Computed values

silver dicyanamide (Pnma, No. 62), P = 8 GPa; GGA-PBEsol; directionally averaged hole effective mass (harmonic mean): 1.701 mₑ
MgZnO2 (P3m1, No. 156), -1.5% strain applied along the [11-20] axis; LDA+U (remark: doubtful); directionally averaged hole effective mass (harmonic mean): 0.844 mₑ
Ba3Sr2CaO6 (C2, No. 5); r²SCAN; directionally averaged hole effective mass (harmonic mean): 2.083 mₑ
Na4MgSi2Se6 (C2, No. 5); LAK (remark: doubtful); directionally averaged hole effective mass (harmonic mean): 1.432 mₑ
C16H4Cl4N4 (P-1, No. 2), P = 4 GPa; r2SCAN+D3(BJ) (remark: doubtful); directionally averaged hole effective mass (harmonic mean): 1.949 mₑ
C7H11NO5 (P-1, No. 2), -1% strain applied along the [010] axis; rVV10 (remark: doubtful); directionally averaged hole effective mass (harmonic mean): 6.057 mₑ
beta-krypton difluoride, P = 8 GPa; rVV10; directionally averaged hole effective mass (harmonic mean): 1.459 mₑ
Pb5SnS3Te3 (P3m1, No. 156); GLLB-SC; directionally averaged hole effective mass (harmonic mean): 0.183 mₑ
SnGe3Se2Te2 (R3m, No. 160), -2.25% strain applied along the [1-100] axis; r2SCAN+rVV10 (remark: doubtful: the gap is so narrow that the bands may be inverted); directionally averaged hole effective mass (harmonic mean): 0.175 mₑ
CO2 (P42/mnm), at 1.5 GPa; MVS (remark: doubtful); directionally averaged hole effective mass (harmonic mean): 2.460 mₑ
BaHfN2 (P4/nmm, No. 129); vdW-DF-cx (remark: doubtful); directionally averaged hole effective mass (harmonic mean): 0.456 mₑ
C6H2B2Cl2Se4 (P-1, No. 2), -1% biaxial strain parallel to (001); LDA (remark: doubtful); directionally averaged hole effective mass (harmonic mean): 2.671 mₑ
BaPb2Te3 (P-3m1), -0.5% biaxial strain in the (0001) plane; rMS-RPBEl; directionally averaged hole effective mass (harmonic mean): 0.326 mₑ; strain energy: 0.325 meV atom⁻¹; average in-plane normal stress (+ tensile, − compressive): -0.237 GPa
CsHgScF6 (P312, No. 149), using the CsHgGaF6 cell parameters; r²SCAN (remark: doubtful: two programs disagree under PBEsol); directionally averaged hole effective mass (harmonic mean): 6.935 mₑ
neon (Im-3m, No. 229), +3% biaxial strain parallel to (001); r2SCAN+D3(BJ) (remark: doubtful: two programs disagree under rVV10); directionally averaged hole effective mass (harmonic mean): 5.990 mₑ
Sn5Ge3O8 (I4mm, No. 107); GGA-PBEsol; directionally averaged hole effective mass (harmonic mean): 1.145 mₑ; optical transition energy (median): 4.213 eV
carbon disulfide (Cmce, No. 64), P = 2 GPa; LDA; directionally averaged hole effective mass (harmonic mean): 0.727 mₑ
Ag2CdZn3Ga2S8 (P1, No. 1); r²SCAN; directionally averaged hole effective mass (harmonic mean): 0.571 mₑ
Sc3InAl2N6 (Amm2, No. 38); r2SCAN-L (remark: doubtful); directionally averaged hole effective mass (harmonic mean): 0.413 mₑ
2H-SnS2 (P-3m1), +1.2% shear strain between [1-100] and [11-20]; r2SCAN+D3(BJ) (remark: doubtful); directionally averaged hole effective mass (harmonic mean): 1.155 mₑ
cadmium aluminum selenide (I-4, No. 82), using the CdAl2S4 cell parameters; GLLB-SC; directionally averaged hole effective mass (harmonic mean): 0.406 mₑ
CdZnTe2 (Pna21, No. 33), -3.6% strain applied along the [001] axis; BLYP+D3(BJ); directionally averaged hole effective mass (harmonic mean): 0.178 mₑ
Li4SiGeS6 (P1, No. 1); MS2 (remark: doubtful); directionally averaged hole effective mass (harmonic mean): 2.209 mₑ
Mg2HgZnSeTe3 (Amm2, No. 38); GLLB-SC; directionally averaged hole effective mass (harmonic mean): 0.257 mₑ
C8H6N2O2Se4 (P-1, No. 2), using the C8H6N2O2S4 cell parameters; rVV10; directionally averaged hole effective mass (harmonic mean): 0.295 mₑ
MgScAlTe4 (I-4, No. 82); mTASK; directionally averaged hole effective mass (harmonic mean): 1.152 mₑ
YScGa2N4 (I-4m2); LMBJ (remark: doubtful); directionally averaged hole effective mass (harmonic mean): 0.623 mₑ
CF3I (Cmce, No. 64), P = 1 GPa; r2SCAN+D3(BJ); directionally averaged hole effective mass (harmonic mean): 1.551 mₑ
Sr4Hf3O10 (I4/mmm, No. 139); MGGAC; directionally averaged hole effective mass (harmonic mean): 1.395 mₑ
MgCd2Sn2O5 (Cm, No. 8); GGA-PBEsol; directionally averaged hole effective mass (harmonic mean): 1.318 mₑ
C4Br4S3 (P-1), -0.75% biaxial strain in the (010) plane; rVV10 (remark: doubtful); directionally averaged hole effective mass (harmonic mean): 2.816 mₑ
tetragonal SnTiO3 (P4mm); AM05; directionally averaged hole effective mass (harmonic mean): 0.469 mₑ; shear modulus (VRH average): 38.36 GPa; Young's modulus (Voigt–Reuss–Hill average): 97.35 GPa; second-order elastic constant C11: 188.6 GPa; second-order elastic constant C12: 84.09 GPa